In<sub>2</sub>Al<sub>2</sub>As<sub>3</sub>Bi (Pmm2) / r2SCAN / D<sub>calc</sub> 5.378 g/cc / mean nearest-neighbor separation 2.564 Å / lattice parameter along the a axis 4.253 Å / length of lattice vector b 4.287 Å / c-axis lattice parameter 12.15 Å / average distance from the Bi site to its 4 nearest neighbors 2.767 Å